formula  system  functional  d_min(O–Rh), adsorbate O to surface Rh [Å]  r_max(O–C), adsorbate-internal bonds [Å]  r(C–H) within the adsorbate [Å]
HCOO adsorbed on Rh(111) with a precoverage of 3.0 CH2CHCH2 nm⁻²  surface cell area 1.01 nm²  rev-vdW-DF2  2.12  1.27  1.11